Computed values

DFT (r2SCAN) run on magnesite (magnesium carbonate) (space group R-3c), on the r2SCAN+D4 structure (remark: of the electrons alone, at long wavelengths) finished: refractive index n = 1.63, linear birefringence = 0.177 [experiment: refractive index = 1.65 (magnesite, orientation-averaged, visible, relative to air), size of the birefringence = 0.191 (magnesite, at 589 nm)]
r²SCAN with spin-orbit coupling, by independent particles and with the shift to HSE06's gap, at 589 nm run on CaTa2O6 (space group Pnma), on the r2SCAN structure finished: refractive index n = 2.12, linear birefringence = 0.0937
RPBE run on orthorhombic samarium aluminate (remark: of the electrons alone, at long wavelengths) finished: refractive index n = 2.08, linear birefringence = 0.0403
DFT-PBEsol run on Bi2O2Se (space group I4/mmm), on the r2SCAN structure (remark: on the structure from r²SCAN, of the electrons alone, at long wavelengths) finished: refractive index n = 3.59, linear birefringence = 0.516